DFT (PBEsol) run on WSi2 (I4/mmm), Si vacancy (remark: the same calculation in r2SCAN missed its lab check on diffusion in compounds; may not be converged with the cell's size) finished: activation energy for diffusion in the basal plane (formation + migration), stoichiometric crystal at 300 °C = 2.67 eV, Ea of diffusion along [001], formation energy included, stoichiometric material at 300 °C = 3.20 eV